r2SCAN run on SrIr2O6 (P-31m) finished: modulus of the Ir atomic spin moment with SO coupling = 0.57 Bohr magnetons
r2SCAN+U run on cubic NaO3W finished: modulus of the W atomic spin moment with SO coupling = 0.27 Bohr magnetons
r2SCAN run on monoclinic Bi2IrO6 (Pc) finished: modulus of the Ir atomic spin moment with SO coupling = 0.69 Bohr magnetons
r2SCAN+U run on rhombohedral Ba2CoLa2O12Te2 (R-3) finished: modulus of the Co atomic spin moment with SO coupling = 2.62 Bohr magnetons
r2SCAN+U run on tetragonal CrO6PtTa (P42nm) finished: modulus of the Cr atomic spin moment with SO coupling = 2.40 Bohr magnetons
r2SCAN run on orthorhombic HfSbTi2 (Cmcm) finished: modulus of the Ti atomic spin moment with SO coupling = 0.66 Bohr magnetons
r2SCAN+U run on monoclinic bismuth nickel manganese oxide (C2/c) finished: modulus of the Ni atomic spin moment with SO coupling = 1.67 Bohr magnetons, modulus of the Mn atomic spin moment with SO coupling = 2.72 Bohr magnetons, net μ_spin (SOC) = 4.99 μB per formula unit
r2SCAN+rVV10 run on rhombohedral AlCr3Te8V (R3m) finished: modulus of the Cr atomic spin moment with SO coupling = 3.09 Bohr magnetons, modulus of the V atomic spin moment with SO coupling = 2.01 Bohr magnetons, modulus of the Te atomic spin moment with SO coupling = 0.17 Bohr magnetons, net μ_spin (SOC) = 10.19 μB per formula unit
r2SCAN run on Heusler Pd2MnSb (Fm-3m) finished: modulus of the Mn atomic spin moment with SO coupling = 4.26 Bohr magnetons, net μ_spin (SOC) = 4.48 μB per formula unit
r2SCAN+U run on monoclinic Mg2MnO8Ta2 (C2/c) finished: modulus of the Mn atomic spin moment with SO coupling = 4.22 Bohr magnetons
r2SCAN+U run on orthorhombic Ba4CoO8Ta (Cmmm) finished: modulus of the Co atomic spin moment with SO coupling = 2.96 Bohr magnetons
r2SCAN+U run on rhombohedral NiO6PtSr3 (R-3c) finished: modulus of the Ni atomic spin moment with SO coupling = 1.70 Bohr magnetons, net μ_spin (SOC) = 2.00 μB per formula unit
r2SCAN+U run on rhombohedral Ba2La2NiO12Te2 (R-3) finished: modulus of the Ni atomic spin moment with SO coupling = 1.71 Bohr magnetons
r2SCAN run on cubic uranium trisilicide (Pm-3m) finished: modulus of the U atomic spin moment with SO coupling = 0.72 Bohr magnetons
r2SCAN run on cubic CrIr3 (Pm-3m) finished: modulus of the Cr atomic spin moment with SO coupling = 2.35 Bohr magnetons, modulus of the Ir atomic spin moment with SO coupling = 0.31 Bohr magnetons, net μ_spin (SOC) = 1.43 μB per formula unit
r2SCAN run on monoclinic IrLaO6Sr2 (P21/c) finished: modulus of the Ir atomic spin moment with SO coupling = 0.76 Bohr magnetons, net μ_spin (SOC) = 1.74 μB per formula unit